First-principles data

crystal & space group & theory & alloy formation enthalpy from the P4/mmm parent compounds Cs2PdCl4 and K2PdCl4 [meV/atom] \\
\hline
Cs3KPd2Cl8 & Fmmm & PBEsol & 5.024 \\